Simulation summary

When the (110) face of Al4Au3Ca2Si2 (Cmmm) (12.2 Å film) is calculated with LDA (remark: doubtful: it includes the strain energy of another functional's geometry), the surface formation energy is 1.21 J/m².
We ran PET-MAD-S 1.6 (machine-learned potential) on the (11-20) face of LuFrS2 (R-3m) (9.9 Å film) and found that its surface formation energy is 0.53 J/m².
We ran PBEsol on the (001) face of Cr2V3 (I4/mmm) (21.8 Å film) and found that its surface formation energy is 2.92 J/m².
We ran r2SCAN on the (100) face of Pd3Pt4Sb (I4/mmm) (6.0 Å film) and found that its surface formation energy is 1.61 J/m².
When the (11-20) surface of Ti4CP2N (P-3m1) (7.8 Å film) is calculated with HSEsol (remark: doubtful: it includes the strain energy of another functional's geometry), the surface formation energy is 2.45 J/m².
We ran r2SCAN+SOC on the (010) surface of Ta2Rh3 (Fdd2) (13.1 Å film) (remark: doubtful: it includes the strain energy of another functional's geometry) and found that its surface formation energy is 2.90 J/m².
We ran r2SCAN on the (11-20) face of NiInO3 (R3c) (5.2 Å film) and found that its surface formation energy is 1.15 J/m².
When the (100) face of NaCsSb (I4/mmm) (8.2 Å film) is calculated with PET-MAD-S 1.6 (machine-learned potential), the surface formation energy is 0.40 J/m².
We ran rev-vdW-DF2 on the (010) face of RuMoGe4 (P21/m) (7.0 Å film) (remark: doubtful: it includes the strain energy of another functional's geometry) and found that its surface formation energy is 1.50 J/m².
We ran rev-vdW-DF2 on the (110) surface of Ta4Mo5 (I4/mmm) (6.8 Å film) (remark: doubtful: it includes the strain energy of another functional's geometry) and found that its surface formation energy is 3.07 J/m².
When the (100) face of Fe2Y3B2N3 (I4/mmm) (3.4 Å film) is calculated with LDA (remark: doubtful: it includes the strain energy of another functional's geometry), the surface formation energy is 2.53 J/m².
We ran PBEsol on the (10-10) face of Mo2Ta2CN (P-3m1) (13.4 Å film) and found that its surface formation energy is 3.26 J/m².
When the (110) face of ordered PbS0.5Se0.5 (I41/amd) (4.2 Å film) is calculated with HISS+SOC (remark: doubtful: it includes the strain energy of another functional's geometry), the surface formation energy is 0.15 J/m².
When the (10-10) face of InAu3Mg4 (R-3m) (6.8 Å film) is calculated with vdW-DF-C09 (remark: doubtful: it includes the strain energy of another functional's geometry), the surface formation energy is 1.27 J/m².
When the (110) face of InAuSb (F-43m) (7.1 Å film) is calculated with HSE06 (remark: doubtful: it includes the strain energy of another functional's geometry), the surface formation energy is 0.35 J/m².
We ran HSEsol on the (100) face of ordered Zr0.5Ti1.5Ge (I4mm) (5.6 Å film) (remark: doubtful: it includes the strain energy of another functional's geometry) and found that its surface formation energy is 2.33 J/m².